{"compound": "InGaZnO4 quenched into the amorphous state at 270 K ps⁻¹", "system": "Zn atom (neighbours O at 1.88, 1.95 and 1.97 Å; nearest metal Ga at 2.98 Å; 1.95 Å from the defect) at an O vacancy (charge +1; the missing O was bonded to 2 In and 1 Zn; nearest metals Zn at 1.9 Å, In at 2.2 Å, In at 2.5 Å, Zn at 2.8 Å and Zn at 3.1 Å)", "method": "HSE06 on r2SCAN geometries", "remark": "not checked against measurements; a learned potential made the glass; the isotropic part lacks core polarization; this form is never the stable one in HSE06", "isotropic ⁶⁷Zn hyperfine coupling [MHz]": 121, "principal ⁶⁷Zn hyperfine value (smallest in size) [MHz]": 115, "principal ⁶⁷Zn hyperfine value (middle in size) [MHz]": 115, "principal ⁶⁷Zn hyperfine value (largest in size) [MHz]": 134}
{"compound": "amorphous Ga-Zn mixed oxide with a molar Ga-to-Zn ratio of 1:5", "system": "Zn atom (neighbours O at 1.92, 1.96, 1.99 and 2.10 Å; nearest metal Zn at 2.79 Å; 4.49 Å from the defect) at an O vacancy (charge +1; the missing O was bonded to 1 Ga and 3 Zn; nearest metals Ga at 1.5 Å, Zn at 1.9 Å, Zn at 2.2 Å, Zn at 2.3 Å and Zn at 3.4 Å)", "method": "HSE06 on r2SCAN geometries", "remark": "not checked against measurements; a learned potential made the glass; the isotropic part lacks core polarization; this form is never the stable one in HSE06", "isotropic ⁶⁷Zn hyperfine coupling [MHz]": 7.9, "principal ⁶⁷Zn hyperfine value (smallest in size) [MHz]": 6.9, "principal ⁶⁷Zn hyperfine value (middle in size) [MHz]": 7.1, "principal ⁶⁷Zn hyperfine value (largest in size) [MHz]": 9.6}
{"compound": "amorphous Ga-Zn mixed oxide with a molar Ga-to-Zn ratio of 1:1", "system": "Zn atom (neighbours O at 1.93, 2.00 and 2.02 Å; H at 1.96 Å; nearest metal Ga at 2.92 Å; 1.96 Å from the defect) at an O vacancy holding one H (charge 0; as H on metal; the missing O was bonded to 2 Ga and 1 Zn; nearest metals Ga at 1.8 Å, Zn at 2.0 Å, Ga at 2.9 Å, Zn at 3.0 Å and Zn at 3.1 Å)", "method": "LAK on r2SCAN geometries", "remark": "not checked against measurements; a learned potential made the glass; the isotropic part lacks core polarization; this form is never the stable one in HSE06", "isotropic ⁶⁷Zn hyperfine coupling [MHz]": 76.5, "principal ⁶⁷Zn hyperfine value (smallest in size) [MHz]": 68.0, "principal ⁶⁷Zn hyperfine value (middle in size) [MHz]": 74.7, "principal ⁶⁷Zn hyperfine value (largest in size) [MHz]": 86.8}
{"compound": "a-InGaZnO (In:Ga:Zn = 1:3:6)", "system": "Zn atom (neighbours O at 1.87, 1.88 and 1.94 Å; H at 1.66 Å; nearest metal Zn at 3.06 Å; 1.66 Å from the defect) at interstitial H (charge 0; as H on metal; nearest metals Zn at 1.7 Å, Zn at 1.7 Å, Zn at 2.8 Å, Zn at 3.0 Å and Zn at 3.1 Å)", "method": "LAK on r2SCAN geometries", "remark": "a learned potential made the glass; the structure isn't a minimum in HSE06; the isotropic part lacks core polarization; this form is never the stable one in HSE06", "isotropic ⁶⁷Zn hyperfine coupling [MHz]": -35.9, "principal ⁶⁷Zn hyperfine value (smallest in size) [MHz]": -19.0, "principal ⁶⁷Zn hyperfine value (middle in size) [MHz]": -37.3, "principal ⁶⁷Zn hyperfine value (largest in size) [MHz]": -51.3}
{"compound": "amorphous Ga-Zn mixed oxide with a molar Ga-to-Zn ratio of 1:2", "system": "Zn atom (neighbours O at 1.89, 1.91 and 2.01 Å; nearest metal Zn at 2.76 Å; 2.25 Å from the defect) at an O vacancy (charge +1; the missing O was bonded to 1 Ga and 3 Zn; nearest metals Ga at 1.6 Å, Zn at 2.3 Å, Zn at 2.4 Å, Zn at 2.5 Å and Ga at 3.5 Å)", "method": "LAK on r2SCAN geometries", "remark": "not checked against measurements; a learned potential made the glass; the isotropic part lacks core polarization; this form is never the stable one in HSE06", "isotropic ⁶⁷Zn hyperfine coupling [MHz]": 80.0, "principal ⁶⁷Zn hyperfine value (smallest in size) [MHz]": 70.0, "principal ⁶⁷Zn hyperfine value (middle in size) [MHz]": 73.0, "principal ⁶⁷Zn hyperfine value (largest in size) [MHz]": 97.0}
{"compound": "amorphous In-Zn mixed oxide with a molar In-to-Zn ratio of 1:3", "system": "Zn atom (neighbours O at 2.00, 2.01, 2.01 and 2.08 Å; H at 2.13 Å; nearest metal Zn at 2.91 Å; 2.13 Å from the defect) at interstitial H (charge 0; as H on metal; nearest metals Zn at 1.7 Å, Zn at 2.1 Å, Zn at 2.5 Å, Zn at 2.8 Å and Zn at 3.1 Å)", "method": "HSE06 on r2SCAN geometries", "remark": "a learned potential made the glass; the structure isn't a minimum in HSE06; the isotropic part lacks core polarization; this form is never the stable one in HSE06", "isotropic ⁶⁷Zn hyperfine coupling [MHz]": -18.8, "principal ⁶⁷Zn hyperfine value (smallest in size) [MHz]": -13.9, "principal ⁶⁷Zn hyperfine value (middle in size) [MHz]": -20.3, "principal ⁶⁷Zn hyperfine value (largest in size) [MHz]": -22.1}